amorphous SiO2 with 4.1 OH per nm², reaction O-[C5H13O2Si]* + Ru(EtCp)(dmpd) → O-Ru(EtCp)* + [C5H13O2Si]dmpd (Ru(EtCp)(dmpd) = (2,4-dimethylpentadienyl)(ethylcyclopentadienyl)ruthenium) at a full inhibitor layer of trimethoxy(propyl)silane (bound by Si(nPr)(OMe)3 + H* → SiC5H13O2* + CH4O; 2.8 per nm²), 1.45 nm² cell, gas at 10 Pa by transition-state theory on HSE06-D3(BJ)//r2SCAN+rVV10 (remark: not checked against measurements; a structure isn't fully relaxed; from a constrained structure, not a true saddle; one patch of a glass that a learned potential made; the final products' energy is unknown; the slab has a lower form; with estimated vibrations) → log10 of the net rate per site in s⁻¹, ignoring competing reactions (150 °C) -63.8, log10 of the net rate per site in s⁻¹, ignoring competing reactions (250 °C) -52.0, log10 of the net rate per site in s⁻¹, ignoring competing reactions (350 °C) -43.9